1. thermal ALD of NbSi2 on Si-terminated NbSi2(10-12) from NbF5, then SiH4, doses: 10 Pa for 2 s then 100 Pa for 10 s, with 5 s purges: a mean-field microkinetic model on rev-vdW-DF2 (worse than guessing on published processes) (remark: this model missed its lab check; saturation is unsure, as dense layers rebuild the surface; self-limited growth; the amount may depend on the film's assumed reach) net GPC (Nb, 100 °C) 6.5 atoms/nm², net GPC (Si, 100 °C) 13 atoms/nm², net GPC (Nb, 200 °C) 13 atoms/nm², net GPC (Si, 200 °C) 26 atoms/nm², net GPC (Nb, 300 °C) 14 atoms/nm², net GPC (Si, 300 °C) 28 atoms/nm²